{"compound": "α-cristobalite SiO2(101) surface with 4.9 single silanol groups per nm²", "system": "band of the bend of OH bonded to Si (mixed with the Si-O stretch of OH bonded to Si; 3 modes per cell) at the reacting site after the step O-H* + HfBr4 → O-HfBr3* + HBr, 1.6 nm² cell", "method": "r2SCAN+rVV10", "remark": "not checked against measurements; the product may have lower forms; less sure, as it couples to atoms that were held", "infrared intensity (per cell, field normal to the surface) [km/mol]": 110}
{"compound": "bare Si(001)-2×1", "system": "band of the symmetric Si-Cl stretch of Cl bonded to Si (mixed with the motion of the slab's own bonds; Si-Si stretch of Si bonded to two Cl and two Si; one mode per cell) at the reacting site after the step SiCl2(g) → SiCl2* (at the two atoms of one dimer (bare Si and bare Si)), 2.4 nm² cell", "method": "r2SCAN+rVV10", "remark": "not checked against measurements; this method's intensities are noisy on Si and Ge, and weak ones by twofold or more; the product may have lower forms; less sure, as it couples to atoms that were held", "infrared intensity (per cell, field normal to the surface) [km/mol]": 13}